Calculated properties

compound & symmetry & theory & result \\
\hline
NiRh$_2$Zn & No. 119 & DFT-r2SCAN & plasma frequency ω$_p$ 3.58 eV; root mean square (RMS) electron velocity on the Fermi surface 2.71 ×10⁵ m/s; ρλ 12.0 ×10⁻¹⁶ Ω m²; smallest intraband plasma frequency 2.81 eV; maximum plasma frequency 3.91 eV; ρ × λ (best axis) 10.2 ×10⁻¹⁶ Ω m² \\
Hf$_2$PdSi$_2$ & No. 127 & DFT-r2SCAN & calculated electronic band gap E$_g$ with SOC included 0.00 eV \\
Cs$_2$Cu$_3$ZrF$_{12}$ & No. 166 & r2SCAN shifted to the HSE06 gap & ordinary index n$_o$ at 589 nm (E ⊥ c) 1.51; refractive index at 589 nm for light polarized along c 1.44 \\
Ba$_2$CuSi$_2$O$_7$ & No. 15 & r2SCAN+U & MFA critical temperature T$_c$ 15 K; θ$_{CW}$ -15 K; bandwidth of spin-wave excitations 7.6 meV; fastest spin-wave speed 5.6 km s⁻¹ \\
C13H16N2O4 & P-1 & r2SCAN+rVV10 & occupation n_2p per N atom 3.1; centroid of the occupied N 2p PDOS (E$_{VBM}$ = 0) -5.71 eV \\
CaAu$_2$GaSn & No. 129 & DFT-r2SCAN & density of states at the Fermi level with spin-orbit coupling 0.38 per eV per atom \\
Mn$_2$FeGe & No. 216 & DFT-r2SCAN & mean Mn Bader volume 11.6 Å³; mean Fe Bader volume 12.2 Å³; mean Ge Bader volume 16.0 Å³ \\
Ba3Au4In4 & I-43m & DFT-r2SCAN & density of states at the Fermi level with spin-orbit coupling 0.78 per eV per atom \\
La$_2$PtGa$_2$ & No. 12 & DFT-r2SCAN & mean La Bader volume 24.1 Å³; mean Pt Bader volume 28.3 Å³; mean Ga Bader volume 24.5 Å³ \\
CsNaMoBr$_6$ & No. 149 & r2SCAN+U+rVV10 & calculated minimum direct energy gap 1.03 eV \\
ZrGaGe & Cmcm & DFT-r2SCAN & plasma frequency ω$_p$ 4.85 eV; root mean square (RMS) electron velocity on the Fermi surface 6.45 ×10⁵ m/s; ρλ 14.5 ×10⁻¹⁶ Ω m²; smallest intraband plasma frequency 3.85 eV; maximum plasma frequency 5.30 eV; ρ × λ (best axis) 11.5 ×10⁻¹⁶ Ω m² \\
ZnGaAlTe2Se2 & P1 & r2SCAN+rVV10 & size of the Ga NMR quadrupolar coupling C$_Q$ 1.84 MHz; Ga NQR frequency ν$_{NQR}$ (highest line) 0.925 MHz; V$_{zz}$(Al) -0.27 ×10²¹ V/m²; η$_Q$(Al) 0.86; size of the Al NMR quadrupolar coupling C$_Q$ 0.944 MHz; Al NQR frequency ν$_{NQR}$ (highest line) 0.255 MHz \\
Cs$_4$UNp$_3$Se$_8$ & No. 166 & r2SCAN+rVV10 & calculated E$_{CBM}$ − E$_{VBM}$ in the gapped spin channel 2.75 eV \\
Sc$_8$RuBi$_2$ & No. 71 & DFT-r2SCAN & plasma frequency ω$_p$ 1.89 eV; root mean square (RMS) electron velocity on the Fermi surface 2.11 ×10⁵ m/s; ρλ 32.5 ×10⁻¹⁶ Ω m²; smallest intraband plasma frequency 1.37 eV; maximum plasma frequency 2.43 eV; ρ × λ (best axis) 21.0 ×10⁻¹⁶ Ω m² \\
Cu3Rh3S8 & R-3m & DFT-r2SCAN & g(E$_F$) 0.88 per eV per atom \\
SrZnGa & C2/m & DFT-r2SCAN & ε$_2$^inter(3 eV) 13; ε$_2$^inter(5 eV) 3.8 \\